Simulation summary

Ti5NbIr6 (Immm) | HSE06 hybrid DFT | volume 14.8 Å³ per atom
Al7P4Sb3 (R3, rhombohedral) | r2SCAN meta-GGA | volume 23.9 Å³ per atom